DFT results

monoclinic HfO2(-111) hydroxylated to 2.3 bridged and 2.3 terminal OH groups/nm², surface Hf atom (bonded to 6 O, and to Cl of the adsorbate; 1.6 Å below the adsorbate-free surface's top heavy atom; one of 2 alike) beside intact adsorbed HfCl4, coverage 0.76 per nm²; PBEsol ΔSCF on r2SCAN+rVV10 geometries (remark: its lab check passed, but had no case like this; partly dissociated, with a bond stretched by over 18%; its calibration, in a metal, may not carry over; at best metastable, as a reacted form is lower; a bond of the surface opens; less sure for a transition metal in a compound); Hf 4f7/2 binding energy (referenced to the vacuum level of the adsorbate-free surface, calibrated to one measured line) 21.13 eV